Within rev-vdW-DF2, an ordered monolayer of the phosphonic acid C18H39O3P (R-PO(OH)2 → RPO3H* + ½ H2, R = octadecyl) on pristine Cu(100) (coverage 3.94 molecules nm⁻², 1 per surface cell) (remark: this kind of calculation missed its lab check; such tilts were far too large) is found to have an inclination of the molecular tails to the surface normal of 48 °. Within rev-vdW-DF2, an ordered monolayer of the thiol C8H18S (R-SH → RS* + ½ H2, R = octyl) on pristine Mo(110) (coverage 4.77 molecules nm⁻², 1 per surface cell) (remark: this kind of calculation missed its lab check; such tilts were far too large) is found to have an inclination of the molecular tails to the surface normal of 35 °. Within rev-vdW-DF2, an ordered monolayer of the carboxylic acid C13H10O2 (R-COOH → RCOO* + ½ H2, R = biphenyl-4-yl) on pristine W(110) (coverage 3.54 molecules nm⁻², 1 per surface cell) (remark: this kind of calculation missed its lab check; such tilts were far too large; a carboxylate has bent over, and binds through its carbon too) is found to have an inclination of the molecular tails to the surface normal of 39 °.